- monoclinic HfO2 in P21/c, Os on Hf's site, net spin 0 μB at charge -2 and 1 μB at charge -3: DD-r²SCAN (remark: a lower electronic state was found; one charge is never the lowest (negative U); one vibration describes it poorly; such values missed their lab check) Huang Rhys factor (charge -2, from the geometry of charge -3) 99, effective phonon energy (charge -2, along the -2/-3 configuration coordinate) 21 meV, effective phonon energy (charge -3, along the -2/-3 configuration coordinate) 21 meV
- α-quartz SiO2 in P3221, interstitial N, net spin 0 μB at charge -1 and 1 μB at charge -2, in a metastable form at charge -1: HISS (remark: a lower electronic state was found; one charge is never the lowest (negative U); one vibration describes it poorly; from an extrapolated curve; such values missed their lab check) Huang Rhys factor (charge -2, from the geometry of charge -1) 150
- corundum (aluminum oxide), O-site Br (Br$_\text{O}$), total spin moment of 0 μB in the +1 charge state and 1 μB in the 0 charge state: r2SCAN (remark: one charge is never the lowest (negative U); one vibration describes it poorly; one charge would lose its carrier to a band; from an extrapolated curve; such values missed their lab check) Huang Rhys factor (charge 0, from the geometry of charge +1) 64
- diamond cubic Si in Fd-3m, Sb on Si's site next to interstitial Cl, net spin 1 μB at charge +1 and 0 μB at charge 0, in a metastable form at charge 0: HISS (remark: one charge is never the lowest (negative U); the pair isn't bound at some charges; one vibration describes it poorly; such values missed their lab check) Huang Rhys factor (charge +1, from the geometry of charge 0) 21, effective phonon energy (charge +1, along the +1/0 configuration coordinate) 14 meV, Huang Rhys factor (charge 0, from the geometry of charge +1) 19, effective phonon energy (charge 0, along the +1/0 configuration coordinate) 15 meV, emission width at 0 K (electron capture at charge +1) 0.04 eV, emission width at 0 K (hole capture at charge 0) 0.08 eV
- InGaZnO$_{4}$ (IGZO) in P2/m, O-site N adjacent to an O vacancy (N$_\text{O}$–V$_\text{O}$), in the cation-ordered cell, at one O site with 2 Ga and 2 Zn nearest neighbours (average bond 2.03 Å) and another O site with 3 In and 1 Zn nearest neighbours (average bond 2.12 Å), spin moment 0 μB for charge +3 and 1 μB for charge +2: HISS (remark: one charge is never the lowest (negative U); a lower electronic state was found; the pair isn't bound at some charges; one vibration describes it poorly; from an extrapolated curve; such values missed their lab check) Huang Rhys factor (charge +2, from the geometry of charge +3) 160
- beta-silicon nitride, Si-site C adjacent to the H interstitial (C$_\text{Si}$–H$_\text{i}$), total spin moment of 0 μB in the +1 charge state and 1 μB in the 0 charge state: HISS (remark: one charge is never the lowest (negative U); one vibration describes it poorly; such values missed their lab check) Huang Rhys factor (charge +1, from the geometry of charge 0) 11, effective phonon energy (charge +1, along the +1/0 configuration coordinate) 121 meV, Huang Rhys factor (charge 0, from the geometry of charge +1) 8.8, effective phonon energy (charge 0, along the +1/0 configuration coordinate) 121 meV, emission width at 0 K (electron capture at charge +1) 0.54 eV, emission width at 0 K (hole capture at charge 0) 0.65 eV
- AlN (aluminum nitride), N-on-Al antisite defect (N$_\text{Al}$), μ$_{tot}$(q = +3) = 1 μB, μ$_{tot}$(q = +2) = 0 μB, q = +2 in a metastable atomic configuration: r2SCAN (remark: one charge would lose its carrier to a band; one vibration describes it poorly; from an extrapolated curve; such values missed their lab check) Huang Rhys factor (charge +3, from the geometry of charge +2) 51
- Si2N2O in Cmc21, interstitial H, net spin 1 μB at charge 0 and 0 μB at charge -1: r2SCAN (remark: one charge is never the lowest (negative U); one vibration describes it poorly; such values missed their lab check) Huang Rhys factor (charge 0, from the geometry of charge -1) 40, effective phonon energy (charge 0, along the 0/-1 configuration coordinate) 48 meV, Huang Rhys factor (charge -1, from the geometry of charge 0) 23, effective phonon energy (charge -1, along the 0/-1 configuration coordinate) 103 meV
- monoclinic zirconium dioxide, Zr-site Rh (Rh$_\text{Zr}$), μ$_{tot}$(q = -4) = 1 μB, μ$_{tot}$(q = -5) = 0 μB, q = -5 in a metastable atomic configuration: DD-r²SCAN (remark: one charge is never the lowest (negative U); it has rearranged away from the named sites; a lower electronic state was found; one vibration describes it poorly; such values missed their lab check) Huang Rhys factor (charge -4, from the geometry of charge -5) 74, effective phonon energy (charge -4, along the -4/-5 configuration coordinate) 16 meV, Huang Rhys factor (charge -5, from the geometry of charge -4) 80, effective phonon energy (charge -5, along the -4/-5 configuration coordinate) 20 meV
- GaN (gallium(III) nitride), F interstitial (F$_\text{i}$), total spin moment of 0 μB in the +1 charge state and 1 μB in the 0 charge state: r2SCAN (remark: one charge is never the lowest (negative U); one vibration describes it poorly; from an extrapolated curve; such values missed their lab check) Huang Rhys factor (charge +1, from the geometry of charge 0) 36, Huang Rhys factor (charge 0, from the geometry of charge +1) 97